DFT results

bare W(110), reaction HfCl4 → HfCl3* + Cl* at a full inhibitor layer of 2,2,6,6-tetramethyl-3,5-heptanedione (enol) (bound by Hthd → C11H19O2* + ½ H2; 1.3 per nm²), 1.48 nm² cell
functional: r2SCAN+rVV10
Bader partial charge on the reacting W atom in the transition-state structure: 0.17 e
Bader partial charge on the reacting Hf atom in the transition-state structure: 1.85 e
Bader partial charge on the reacting Cl atom in the transition-state structure: -0.68 e